Simulation summary

1. Fe5Sn (space group C2/m): r2SCAN bulk modulus B 153 GPa
2. Ba2LaBiO6 (space group Fm-3m): r2SCAN shifted to the HSE06 gap energy at which direct absorption first reaches 10 per micrometre 4.67 eV, direct optical absorption coefficient α at λ = 589 nm 0.00 per μm, maximum theoretical PV efficiency for a 0.5-micrometer-thick absorber (direct absorption only) 0.0 %